DFT results

hybrid DFT (HSE06) run on GaP, Hf incorporated on the Ga sublattice (Hf_Ga), charge -1, spin 1, about C3v symmetry, nucleus: Ga with 4 P at 2.34 to 2.37 Å, 3.88 Å from the atom with the most spin, mean of 3 alike (remark: the isotropic part lacks core polarization) finished: principal value of A(⁶⁹Ga) closest to zero = 110 MHz, ⁶⁹Ga A-tensor eigenvalue of intermediate magnitude = 110 MHz, principal value of A(⁶⁹Ga) with the greatest magnitude = 115 MHz
hybrid DFT (HSE06) run on wurtzite GaN (P63mc), Ir on Ga's site, charge -1, spin 3/2, about C3v symmetry, nucleus: Ga with 4 N at 1.90 to 1.96 Å, 3.19 Å from the atom with the most spin, mean of 6 alike (remark: the isotropic part lacks core polarization) finished: principal value of A(⁶⁹Ga) closest to zero = -0.44 MHz, ⁶⁹Ga A-tensor eigenvalue of intermediate magnitude = -1.76 MHz, principal value of A(⁶⁹Ga) with the greatest magnitude = -2.95 MHz